Formula, Space group, System, Method, Remark, Result
La2O2Te, I4/mmm, (103) surface, r²SCAN+rVV10, about 2.0 eV more on a face of like energy, EA (semi-local DFT) 1.81 eV; ionization energy (IE) calculated with a semilocal XC functional 4.26 eV
Ti4N5, #12, neutral N monovacancy, r2SCAN, -, M_tot(with vacancy) − M_tot(pristine) 0.00 Bohr magnetons
LiNO2·H2O, P21/c, "scheme: MBD-FI, parts: layers", HSE06+MBD-FI (on r²SCAN+D4's structures), unreliable with an alkali metal, HSE06+MBD-FI exfoliation energy 39.0 meV Å⁻²
PbZn7Si8Sb4As12, #1, -, r²SCANh, -, V/N 23.3 Å³ per atom
(112) ReTaHf surface, #74, -, r2SCAN, -, surface formation energy 3.09 J/m2
(001) ordered Mg0.75Hg0.25Te surface, #121, -, r²SCAN+rVV10, -, surface formation energy 0.43 J/m2
NbInO3, #148, -, r²SCAN+rVV10, -, depth of the electron polaron state below the conduction band minimum 1.18 eV; self-trapping energy E_ST for electrons 0.52 eV; depth of the self-trapped electron level on Nb 1.18 eV
RhSbAs, #14, -, HSE06, -, valence-band N_v*K* at the HSE06 level 5.4; smallest principal hole effective mass (HSE06) 0.24 m_e; HSE06-calculated hole mass m_h along the highest-mass direction 0.90 m_e; min[E_VB1(k) − E_VB2(k)] for the top two valence bands near the VBM (HSE06) 0.04 eV; assured N_v*K* for holes (HSE06) 2.9; assured HSE06 hole DOS effective mass 0.65 m_e
MgAs4, #92, -, DD-r²SCANH with spin-orbit coupling, -, "smallest vertical gap relative to the band gap E_g, both from DD-r2SCANH 0.02 eV"
Tl2HgSnTe4, I-42m, -, r²SCAN+rVV10, -, E_form -0.30 eV/atom
chalcopyrite silver thioaluminate, -, -, "r²SCAN+rVV10, without spin-orbit coupling, over all directions", -, m_e* 0.25 m_e
ordered YTe0.2Se0.8, #166, -, r²SCAN+rVV10, -, modulus of rigidity 35 GPa; E 91 GPa
(10-11) AgLa3SiS7 surface, #173, -, r²SCAN+rVV10, -, surface formation energy 0.89 J/m2
(11-21) Al2Pt3La surface, #191, -, r2SCAN, -, surface formation energy 1.41 J/m2
(111) HfCa2O4 surface, #55, -, r2SCAN, with the H2O split, energy of adsorption of H2O at a metal or metalloid ion site -2.05 eV; adsorption energy difference (H2O minus NH3) at a metal or metalloid cation site -1.03 eV
wurtzite LiBr, P63mc, -, "r²SCAN+rVV10, averaged at 300 K", -, average hole effective mass 1.95 m_e
Rh2BaSi9, #15, -, HSEsol, -, E_form -0.50 eV/atom
strontium monoaluminate (SrAl2O4), #5, (001) slab, "HSE06, as a correction to r²SCAN", from the mean of two faces 1.6 eV apart, E_vac − E_C (HSE06) 1.67 eV; HSE06 depth of the valence band maximum below the vacuum level 7.57 eV
3R-silver indium oxide, -, -, HSE06, or more, minimum vertical separation between the two lowest conduction bands near the CBM (HSE06) 3 eV
Au8Cu, #139, -, r2SCAN, -, E_form -0.01 eV/atom
(110) In4GeSb2Te surface, #121, -, r2SCAN, -, "r2SCAN E_ads(H2O, molecular) -0.71 eV"
Cd8InAl7Sb8Te8, P1, -, HSEsol, -, computed E_gap 1.68 eV
pyrochlore yttrium digermanate, #227, -, HSE06, -, "N_v*K* (electrons, HSE06) 1; HSE06 electron effective mass along the lightest direction 0.35 m_e; maximum eigenvalue of the electron effective mass tensor at the HSE06 level 0.35 m_e; minimum vertical separation between the two lowest conduction bands near the CBM (HSE06) 1.52 eV; assured electron Fermi-surface complexity factor N_v*K* at the HSE06 level 1; assured conduction-band density of states effective mass at the HSE06 level 0.34 m_e"
Hg2AcCa, #225, -, r2SCAN, -, theoretical density 9.25 g cm⁻³; formation energy with respect to competing phases -38 meV per atom; cohesive energy 2.25 eV/atom; electronic DOS g(E_F) 0.68 per eV per atom